DFT results

Within DD-r2SCAN, the (Ga$_{\mathrm{Al}}$–C$_{\mathrm{Al}}$) defect complex in α-Al$_{2}$O$_{3}$ (in its lowest form at each charge) (remark: the supercell may bias an open shell's anisotropy; not checked against measurements) is found to have a lowest of the three principal elastic dipole components, charge +3, Fermi level pinned to the VBM (positive = lattice dilation) of 2.1 eV, an intermediate principal component of the defect elastic dipole in charge state +3, Fermi energy at the valence-band maximum, positive for a defect that expands the host of 3.3 eV and a most positive principal value of the elastic dipole tensor for charge state +3, Fermi level pinned at the VBM (positive for an expansive defect) of 36.5 eV.

the transition state of the gas-phase protolysis TaI5 + (CH3)2NNH2 → Ta(CH3N(CH3)NH)I4 + HI (singlet path, step 2 of 2) was studied in ωB97X-D3(BJ), where its d(Ta–I) for the bond broken by the reaction equals 4.87 angstrom, its Mayer bond index of the Ta-I bond that the reaction cleaves equals 0.03, its d(H–N) for the bond broken by the reaction equals 1.46 angstrom, its Mayer bond index of the H-N bond that the reaction cleaves equals 0.20, its r_Ta–N (bond formed during the reaction) equals 2.09 angstrom and its Ta-N Mayer bond order (bond formed by the reaction) equals 1.31.

The etch step (*Ge)SiBr3 + Br(g) → *Ge• + SiBr4(g) (Br• breaking the last Si-Ge back bond, from the Si side) on Ge(111) with every top Ge atom bearing a single H (1.25 nm² cell) was studied in rev-vdW-DF2//r2SCAN+rVV10 (remark: not checked against measurements; its electronic state is in doubt; without the halogen atom's spin-orbit coupling), where its overall reaction energy, separated reactants to separated products equals -1.35 eV and its ΔE from separated reactants to adsorbed products, prior to desorption equals -1.66 eV.

S-substituted InN (P63mc, N-site dopant fraction 2.78%, dopant density 8.9×10²⁰ cm⁻³) (periodic array of neutral dopants, at the undoped r2SCAN lattice, no spin-orbit coupling) was studied in TASK on r2SCAN geometries (remark: not checked against measurements), where its band velocity at the Fermi surface normalized to the undoped band's (corrected for the dopant array's band folding) equals 1, its unfolded spectral weight at the Fermi level equals 98 %, its S character of the band at the Fermi surface equals 1.0 % and its contribution of the replaced host atom to the band at the Fermi surface before doping equals 1.7 %.

Within DFT-PBEsol, La_Hf in an amorphous-HfO$_{2}$ stack with TiN(001) electrodes on both sides (2.5 Å from the electrode's outer plane at interface 1, at a site bonded to 1 N + 5 O, 8.6×10¹³ per cm²) (remark: one site in one model) is found to have a change in the electrode's Bader electron count caused by the defect of -0.35 and a net Bader charge of the La atom of 1.97 e.

S-segregated Ru(0001)/TaN(0001) coincidence interface, with TaN in the WC prototype and Ta-terminated (most stable site, one solute atom per 1.01 nm², matched at 16:13 surface cells, rotated by 13.9°, TaN strained by 2.2% and 2.2%) was studied in DFT-r2SCAN (remark: an idealized interface, with no sites tried inside the TaN), where its d$_{min}$(S-Ru) at the S solute equals 2.30 angstrom, its d$_{min}$(S-Ta) at the S solute equals 2.52 angstrom, its Bader charge on the S solute atom equals -0.74 e and its Voronoi polyhedral volume of the S solute atom equals 13.3 Å3.

the reaction HfH(cyclo[CCHCHCHCH])(NH)Cl* → Hf(cyclo[CCHCHCHCH])(NH)Cl* + H* on Hf/N-terminated HfN(100) was studied in optB88-vdW//rev-vdW-DF2 (remark: the same calculation in rev-vdW-DF2 missed its lab check), where its activation barrier relative to the adsorbed reactant equals 0.69 eV.

Migration of the Te$_{\mathrm{Si}}$–V$_{\mathrm{Si}}$ pair in β-SiC (path: the lowest for long-range travel, charge 0) was studied in DFT-PBEsol (remark: depends on the cell's size; not checked against measurements), where its lowest principal value of the elastic dipole difference, saddle point minus orientation-averaged ground state (positive = expansive) equals 2.7 eV, its ΔP$_{2}$ (ΔP$_{1}$ ≤ ΔP$_{2}$ ≤ ΔP$_{3}$), principal values of the saddle-point elastic dipole minus the orientation-averaged ground-state dipole, positive = expansive equals 19.4 eV and its ΔP$_{max}$, largest principal elastic dipole of the transition state after subtracting the orientation-averaged ground-state dipole (positive for dilatation of the crystal) equals 28.1 eV.

Within harmonic transition-state theory on optB88-vdW//rev-vdW-DF2, the dissociation of adsorbed CH$_{3}$OH into adsorbed CH$_{2}$OH and H on CH$_{2}$CHCH$_{2}$-precovered Mo(321) (2.7 CH$_{2}$CHCH$_{2}$ per nm²) (1.11 nm² cell) (remark: the same calculation in rev-vdW-DF2 missed its lab check on clean surfaces' barriers; the layer rearranges into a higher form than its reference, and a lower one may exist; any barrier to entering the layer is left out) is found to have a log10 of the reactive uptake coefficient at 300 °C, excluding site blocking by the layer of -3.9.

a Pbcn SnO$_{2}$ (001) slab model (α-PbO$_{2}$ prototype, 4 cation layers, no substrate) (indexed on a 4.7 × 5.7 × 5.2 Å cell, bare) was studied in one-shot HSE06 on r2SCAN+rVV10 orbitals and geometries (remark: not checked against measurements; it may have no barrier to the lower form; only metastable; the k-mesh can miss a band edge), where its electron affinity from the bulk CBM, averaged over both surfaces equals 6.15 eV.

subsurface interstitial S under the Si-terminated IrSi(011) surface (axes b < a < c, 1.3 S atoms/nm², most stable site up to 2.15 Å deep) was studied in rev-vdW-DF2 (remark: metastable, as a structure with a displaced host atom lies over 1 eV lower), where its Δr$_{max}$ (host atoms) equals 0.84 angstrom and its lattice distortion energy of the host equals 3.14 eV.

Within r2SCAN ΔSCF, a Ta atom (bonded to 1 O at 2.02 Å and 5 N at 2.06 to 2.22 Å; bonded to the added O; 2.3 Å into the electrode from the electrode's outer plane) at interstitial O (3.4 Å into the electrode from the electrode's outer plane) in a stack of TaN(001)/m-HfO$_{2}$(001)/TaN(001) MIM structure (remark: atoms' shifts narrowly missed their lab check; one small model of the interface; the stack has a lower, rebuilt form; includes a wider rearrangement of the stack) is found to have a Ta 4f chemical shift relative to the same atom in the absence of the defect of 0.69 eV.

Within r2SCAN with HSE06 band edges, interstitial Ti in HfSiO4 (I41/amd) (in the growth that favours it most, with chemical potentials relative to the elements of -1.25 eV for Ti) (remark: a lower state may be missing; not checked against measurements) is found to have an energy of formation for net charge +2 with the electron chemical potential at the VBM of -3.80 eV, an energy of formation for net charge +1 with the electron chemical potential at the VBM of 0.95 eV, an energy of formation for net charge 0 with the electron chemical potential at the VBM of 6.58 eV, an energy of formation for net charge -1 with the electron chemical potential at the VBM of 11.88 eV, an energy of formation for net charge -2 with the electron chemical potential at the VBM of 17.63 eV and an energy of formation for net charge -3 with the electron chemical potential at the VBM of 24.92 eV.

a single Ti interstitial in silicon-rich amorphous SiN:H with 13% H content (charge 0, mean over cells) was studied in DFT-r2SCAN (remark: the glass is a bond-switching model), where its total magnetisation at the starting point of the migration path equals 1 μ_B, its distance from Ti to its nearest atom at the start of migration equals 1.89 angstrom and its strain energy of the glass in the initial state of migration equals 6.12 eV.

an interstitial C atom close to the interface between SiO$_{2}$ and 4H-SiC(11$\bar{2}$0) (0.7 Å into the 4H-SiC from interface 2, bonded to 1 C + 3 Si at charge +2, bonded to 1 C + 3 Si at charge -2) was studied in DFT-HSE06 (remark: one site in one model; a metastable level; includes a wider rearrangement of the stack; the defect moves or rebonds away from this site; not converged with the cell's size; this method missed its lab check), where its 0/-1 CTL referenced to the 4H-SiC VBM equals 2.93 eV, its E$_{C}$ − E(0/-1) for 4H-SiC equals 0.21 eV, its 0/-1 trap level above the valence band edge of amorphous SiO$_{2}$ equals 5.04 eV, its (0/-1) charge transition level below the CBM of amorphous SiO$_{2}$ equals 2.44 eV, its -1/-2 CTL referenced to the 4H-SiC VBM equals 2.06 eV and its E$_{C}$ − E(-1/-2) for 4H-SiC equals 1.07 eV.

Within DFT-r2SCAN, an O atom (bonded to 4 Zn; 2.65 Å from the defect) at interstitial H (charge -1; as a hydroxyl; nearest metals Zn at 2.4 Å, Zn at 2.4 Å, Zn at 2.6 Å, Zn at 2.8 Å and In at 2.9 Å) in amorphous In-Zn oxide (In:Zn = 1:5) (remark: such values missed their lab check; a learned potential made the glass; it may ionize in a larger cell; metals trap two of the electrons, and in HSE06 such forms are almost never as stable as charge +1) is found to have a ¹⁷O C_Q of -3.33 MHz and an electric-field-gradient (EFG) asymmetry η of 0.65.